Task: estimate the r²SCAN+rVV10//rev-vdW-DF2 result for adsorbed Ru(C2H4)F4 on Al-terminated RuAl(100) (remark: the same calculation in rev-vdW-DF2 missed its lab check).
Answer: formation energy (against Ru(s), CH4(g), HF(g) and H2(g)) -3.67 eV